[r2SCAN+U] VAsO2Cl (P2_1/m): average Bader charge of V = 1.51 e, average Bader charge of As = 1.79 e, average Bader charge of O = -1.27 e, average Bader charge of Cl = -0.75 e